{"formula": "Pb2CdSTe2", "sg": "P-3m1", "case": "(11-20) surface, 10.8 Å film", "xc": "HSE06", "surface energy [J/m2]": 0.23}
{"formula": "Ni5Ga4Al", "sg": "P4/mmm", "case": "(110) surface, 8.2 Å film", "xc": "vdW-DF2", "remark": "doubtful: it includes the strain energy of another functional's geometry", "surface energy [J/m2]": 0.45}